First-principles data

Q: What does PBE0 give for Na₂Li₂MgZnTe₄ (Cm, no. 8)?
A: The cell volume per atom is 27.3 Å³/atom.

Q: What does HSE12s give for γ-nickel (remark: doubtful: the cells may be in different spin or electronic states, so their differences needn't come from the stated change)?
A: The average DOS within approximately ±0.4 eV of the Fermi level is 0.682 states/eV per atom, the spin polarization ratio near the Fermi energy is -71.11 % and the maximum local spin moment is 1.047 μB.
When it is measured, the ordered moment is 0.6 μB (fcc, for Ni, 0 K, neutron diffraction).